Task: estimate the r2SCAN+rVV10 result for a neutral carbon monovacancy (next to 3 Nb and 1 Si) in NbSiC₂ (Pmn2₁) (vs. pure elements, 32 atoms/cell) (remark: doubtful: it includes the strain energy of another functional's geometry).
Answer: energy of formation 1.18 eV

Q: What does r2SCAN+rVV10 give for a phosphorus-for-tellurium substitution (site 1 of 2) in NbMo₃Se₆Te₂ (P3m1) (substitution level 1/8)?
A: The lattice parameter a is 3.397 angstrom, the c-axis lattice parameter is 26.40 angstrom, the mean distance between the dopant and its 3 nearest neighbours is 2.405 angstrom and the lattice volume change on a per-atom basis is -0.991 %.

Task: estimate the r2SCAN meta-GGA result for GaAlB₂P₄ (Cm).
Answer: lattice parameter a 11.61 angstrom, b-axis lattice constant 3.498 angstrom and c-axis lattice parameter 6.250 angstrom

Q: What does r2SCAN meta-GGA give for a neutral cobalt monovacancy (8-fold site) in TiIr₂Co₃Al₂ (P4̄m2) (vs. pure elements, 32 atoms/cell)?
A: The energy of formation is 1.67 eV.

Q: What does r2SCAN meta-GGA give for a manganese-for-ruthenium substitution in WRu₁₂ (Im3̄) (substitution level 1/24)?
A: The DOS near EF (about ±0.4 eV) is 1.052 states/eV per atom, the spin polarization near the Fermi level is -0.19 %, the net spin magnetisation per cell is 2.894 Bohr magnetons and the largest on-site spin moment is 3.423 Bohr magnetons.

Task: estimate the r2SCAN meta-GGA result for the (100) surface plane of SrAg₂SbAs (P4/nmm) (6.9 Å thick film).
Answer: surface formation energy 0.61 J m-2

Q: What does PET-OMAD-S (machine-learned potential) give for the (100) surface plane of In₄GaP₄As (Imm2) (8.2 Å thick film)?
A: The surface formation energy is 0.66 J m-2.

Task: estimate the DFT-LDA result for VAlO₃ (P2₁/m) (remark: not the ground state).
Answer: largest on-site spin moment 2.123 Bohr magnetons

Task: estimate the DFT (PBEsol) result for the (110) surface plane of Fe₄CoAl (P4/mmm) (7.9 Å thick film).
Answer: DOS near EF (about ±0.2 eV) 0.913 states/eV per atom, spin polarization near the Fermi level -42.22 % and largest on-site spin moment 2.694 Bohr magnetons

Task: estimate the r2SCAN meta-GGA result for an aluminum-for-nickel substitution (next to 4 Fe and 8 Ni) in FePtPdNi₅ (P4/mmm) (substitution level 1/20).
Answer: DOS near EF (about ±0.4 eV) 0.865 states/eV per atom, spin polarization near the Fermi level -55.54 %, net spin magnetisation per cell 26.95 Bohr magnetons and largest on-site spin moment 3.159 Bohr magnetons

Task: estimate the HSEsol result for the (101) surface plane of cobalt digermanide (I4/mcm) (5.6 Å thick film).
Answer: DOS near EF (about ±0.2 eV) 0.287 states/eV per atom

Task: estimate the DFT-LDA result for the (101) surface of Nb2Si (I4/mcm) (3.9 Å film).
Answer: E_vac − EF 4.31 eV